clean (111) surface of platinum, surface Pt atom (bonded to 9 Pt, and to N of the adsorbate; 0.1 Å above the adsorbate-free surface's top heavy atom; one of 3 alike) beside adsorbed atomic N, 0.94 nm⁻² coverage by PBEsol ΔSCF on r2SCAN+rVV10 geometries -> binding energy of the Pt 4f7/2 photoemission line (zero at the Fermi level, calibrated using one measured line) 71.44 eV, Pt 4f7/2 BE shift from the substrate signal 0.38 eV